DFT results

compound	symmetry	theory	result
WFe2B4	Immm	DFT-r2SCAN	elastic modulus c11 578 GPa; elastic modulus c12 158 GPa; elastic modulus c13 122 GPa; elastic modulus c22 489 GPa; elastic modulus c23 147 GPa; elastic modulus c33 514 GPa
triclinic Ge₇Si₉	No. 1	DFT-r2SCAN	elastic modulus c11 151 GPa; elastic modulus c12 53.7 GPa; elastic modulus c13 53.6 GPa; elastic modulus c22 179 GPa; elastic modulus c23 25.4 GPa; elastic modulus c33 179 GPa
β-BHO₂	-	r²SCAN+rVV10	elastic modulus c46 -23.2 GPa
tetragonal NbTa₄W	No. 123	DFT-r2SCAN	elastic modulus c11 318 GPa; elastic modulus c12 159 GPa; elastic modulus c13 164 GPa; elastic modulus c33 304 GPa; elastic modulus c44 58.5 GPa; elastic modulus c66 50.3 GPa
monoclinic PRhSb	No. 14	DFT-r2SCAN	elastic modulus c46 -25.8 GPa
tetragonal Fe₃PtRh₂	No. 123	DFT-r2SCAN	elastic modulus c11 348 GPa; elastic modulus c12 86.4 GPa; elastic modulus c13 196 GPa; elastic modulus c33 283 GPa; elastic modulus c44 136 GPa; elastic modulus c66 81.4 GPa
C8H10BaN4O8	P-1	r²SCAN+rVV10	elastic modulus c44 26.8 GPa; elastic modulus c55 19.6 GPa; elastic modulus c66 11.2 GPa; elastic modulus c14 -2.0 GPa; elastic modulus c15 2.8 GPa; elastic modulus c16 -0.6 GPa
monoclinic C₆H₁₄CuN₂O₆	No. 4	r²SCAN+rVV10	elastic modulus c11 39.2 GPa; elastic modulus c12 11.5 GPa; elastic modulus c13 14.3 GPa; elastic modulus c22 54.3 GPa; elastic modulus c23 14.1 GPa; elastic modulus c33 27.1 GPa
monoclinic K₃S₆Sr₂U	No. 12	r²SCAN+rVV10	elastic modulus c44 23.1 GPa; elastic modulus c55 24.2 GPa; elastic modulus c66 26.7 GPa; elastic modulus c15 -6.3 GPa; elastic modulus c25 7.6 GPa; elastic modulus c35 0.4 GPa
hexagonal CInV₂	No. 194	DFT-r2SCAN	elastic modulus c11 320 GPa; elastic modulus c12 84.3 GPa; elastic modulus c13 98.8 GPa; elastic modulus c33 294 GPa; elastic modulus c44 115 GPa
triclinic C₉H₁₁BO₄	No. 2	r²SCAN+rVV10	elastic modulus c45 -5.9 GPa; elastic modulus c46 6.8 GPa; elastic modulus c56 -0.9 GPa
Y4As2TeSe	P2/m	r²SCAN+rVV10	elastic modulus c44 66.0 GPa; elastic modulus c55 65.9 GPa; elastic modulus c66 52.3 GPa; elastic modulus c15 -23.4 GPa; elastic modulus c25 23.1 GPa; elastic modulus c35 0.9 GPa
rhombohedral Mg₃ScZn₈	No. 160	DFT-r2SCAN	elastic modulus c11 150 GPa; elastic modulus c12 44.6 GPa; elastic modulus c13 40.5 GPa; elastic modulus c33 157 GPa; elastic modulus c44 43.8 GPa; elastic modulus c14 -10.9 GPa
Nb6VCu	I4/mmm	DFT-r2SCAN	elastic modulus c11 238 GPa; elastic modulus c12 133 GPa; elastic modulus c13 132 GPa; elastic modulus c33 252 GPa; elastic modulus c44 32.4 GPa; elastic modulus c66 34.1 GPa
CaCuSbSe3	P21/m	DFT-r2SCAN	elastic modulus c11 58.6 GPa; elastic modulus c12 27.6 GPa; elastic modulus c13 39.9 GPa; elastic modulus c22 106 GPa; elastic modulus c23 26.3 GPa; elastic modulus c33 72.1 GPa
Hf2ZrPd4As4	Pm	DFT-r2SCAN	elastic modulus c11 175 GPa; elastic modulus c12 102 GPa; elastic modulus c13 89.7 GPa; elastic modulus c22 200 GPa; elastic modulus c23 113 GPa; elastic modulus c33 244 GPa